First-principles data

the gas-phase reaction Zr(iBu)4 → ZrH(iBu)3 + Me2C=CH2 by r2SCAN-D4//PBE0-D3(BJ) (remark: not checked against measurements) => heat of reaction at 298 K (ΔH, negative if exothermic) 101.9 kJ mol⁻¹
gas-phase reaction WO2F2 + SiH4 → WO2HF + SiH3F by PBE0-D3(BJ) (remark: not checked against measurements) => heat of reaction at 298 K (ΔH, negative if exothermic) 10.3 kJ mol⁻¹, entropy of reaction at 298 K and 1 bar 21 J/(mol K)
vapor-phase conversion of WO₂Cl₂ and Si₂H₆ into WH(O)₂Cl and SiH₃SiH₂Cl by exchange of ligands by PW6B95-D3(BJ)//ωB97X-D3(BJ) (remark: not checked against measurements) => heat of reaction ΔH at 298 K 44.8 kJ mol⁻¹
gas-phase reaction BBr3 + H2O → BBr2(OH) + HBr by CCSD(T)//PBE0-D3(BJ) => heat of reaction at 298 K (ΔH, negative if exothermic) -65.0 kJ mol⁻¹
the gas-phase reaction SiI3N(CH3)2 → SiI3NCH3 + CH3 by CCSD(T)//PBE0-D3(BJ) (remark: not checked against measurements; a structure keeps a stray imaginary mode) => ΔH_rxn at 298 K 360.8 kJ mol⁻¹
gas-phase reaction Al(CH3)3 + cyclo[NHSiH2NHSiH2] → Al(cyclo[NSiH2NHSiH2])(CH3)2 + CH4, second reactant: a molecular model of a silazane ring of two Si; surface modeled: silicon nitride by PW6B95-D3(BJ)//ωB97X-D3(BJ) (remark: not checked against measurements; a structure keeps a stray imaginary mode) => heat of reaction ΔH at 298 K -125.5 kJ mol⁻¹
gas-phase reaction SnCl4 + NH3 → SnCl3(NH2) + HCl by r2SCAN-D4//PBE0-D3(BJ) (remark: not checked against measurements) => heat of reaction at 298 K (ΔH, negative if exothermic) 68.4 kJ mol⁻¹
gas-phase reaction BHI2 → BI + HI by ωB97M(2)//PBE0-D3(BJ) (remark: not checked against measurements) => ΔH_rxn at 298 K 344.0 kJ mol⁻¹
vapor-phase conversion of Zn(CH₃)₂ and AlH₃ into ZnH(CH₃) and AlH₂(CH₃) by exchange of ligands by CCSD(T)//ωB97X-D3(BJ) (remark: not checked against measurements) => heat of reaction ΔH at 298 K -8.8 kJ mol⁻¹
the gas-phase abstraction Ru(CH2CHCHCH2)(PhEt) + H → Ru(cyclo[C(CH2CH2)CHCHCHCHCH])(CH2CHCHCH2) + H2, PhEt: ethylbenzene by PBE0-D3(BJ)//ωB97X-D3(BJ) (remark: the same calculation in ωB97M-V missed its lab check on transition metals' reaction enthalpies) => heat of reaction ΔH at 298 K -7.2 kJ mol⁻¹
gas-phase reaction Pt(PF3)4 → Pt(PF3)3 + PF3 by PBE0-D3(BJ) (remark: not checked against measurements) => ΔH_rxn at 298 K 123.1 kJ mol⁻¹, entropy of reaction at 298 K and 1 bar 226 J/(mol K)
the gas-phase reaction HfCl3(OiPr) → HfCl3(OH) + propene by r2SCAN-D4//PBE0-D3(BJ) (remark: not checked against measurements) => heat of reaction at 298 K (ΔH, negative if exothermic) 82.0 kJ mol⁻¹
gas-phase reaction WF4 → WF3 + F by optB88-vdW//PBE0-D3(BJ) => ΔH_rxn at 298 K 563.3 kJ mol⁻¹
gas-phase reaction SiMe(OMe)3 + H2O → Si(OH)(OMe)3 + CH4 by ωB97M-V//PBE0-D3(BJ) => heat of reaction at 298 K (ΔH, negative if exothermic) -110.3 kJ mol⁻¹, reaction Gibbs free energy at 298 K and 1 bar -106 kJ mol⁻¹, reaction Gibbs free energy at 500 K and 1 bar -103 kJ mol⁻¹, reaction Gibbs free energy at 700 K and 1 bar -100 kJ mol⁻¹
gas-phase reaction Hf(CH3)2Cp2 + Si(NH2)4 → Hf(CH3)(NH2)Cp2 + Si(CH3)(NH2)3, second reactant: a molecular model of an amino group; surface modeled: silicon nitride by ωB97M-V//ωB97X-D3(BJ) (remark: not checked against measurements) => heat of reaction ΔH at 298 K -32.9 kJ mol⁻¹, reaction Gibbs free energy (T = 100 °C, p = 1 bar) -40.5 kJ mol⁻¹, reaction Gibbs free energy (T = 200 °C, p = 1 bar) -42.5 kJ mol⁻¹, reaction Gibbs free energy (T = 300 °C, p = 1 bar) -44.5 kJ mol⁻¹, reaction Gibbs free energy (T = 400 °C, p = 1 bar) -46.4 kJ mol⁻¹
gas-phase reaction NiCp2 + H2 → NiCpH + CpH by ωB97M(2)//PBE0-D3(BJ) (remark: not checked against measurements) => heat of reaction at 298 K (ΔH, negative if exothermic) 189.1 kJ mol⁻¹